Computed values

Q: What does PBEsol give for In$_3$Ga$_2$P$_4$As (#44) (biaxially strained by -0.5% in the (001) plane)?
A: The lowest q = 0 optical phonon frequency ν$_{opt}$ (minus sign if imaginary) is 48.55 cm-1.

Q: What does r²SCAN give for SbNO (#9) (biaxially strained by +0.5% in the (001) plane)?
A: The lowest q = 0 optical phonon frequency ν$_{opt}$ (minus sign if imaginary) is 132.7 cm-1, the ε$_∞$ (isotropic average) is 3.895 and the long-wavelength index of refraction (isotropic average) is 1.974.

Q: What does PBEsol give for Cr$_2$Mn (#63)?
A: The lowest q = 0 optical phonon frequency ν$_{opt}$ (minus sign if imaginary) is 129.3 cm-1.

Q: What does HSE06 give for Sn2PbSi (P-6m2) (-3% uniaxial strain along [0001])?
A: The lowest q = 0 optical phonon frequency ν$_{opt}$ (minus sign if imaginary) is 19.76 cm-1.